Q: What does HSE06 on r²SCAN+rVV10 geometries give for Sr-doped monoclinic Hf0.5Zr0.5O2 (P21/c) with Sr on 6.25% of cation sites and charge-compensating vacancies on 3.12% of O sites (clamped to the polar phase's (001) plane at -2% biaxial strain, in its own lowest orientation, one quasi-random Hf15Zr15Sr2O62 cell) (remark: not checked against measurements)?
A: The highest filled level relative to the polar Pca21 film's (aligned at the anions) is -0.06 eV and the lowest empty level relative to the polar Pca21 film's (aligned at the anions) is 0.12 eV.

Q: What does PBEsol with a finer k-mesh on r²SCAN+rVV10 geometries give for a zero-bias junction of FE Hf0.5Zr0.5O2(001) (Pca2_1) with O-terminated RuO2(100) on both sides (8 cation planes thick, ordered alloy, rutile RuO2 strained to fit the film, abrupt single-domain model, polarization counted from cubic fluorite, with 1/2 O added for each outermost cation at its top interface, at the top electrode) (remark: the same calculation in r2SCAN+rVV10 missed its lab check; sensitive to spin; includes any change in the interface's bonding)?
A: The change in the electron barrier on polarization switching (pointing away from the electrode minus toward it) is 0.01 eV.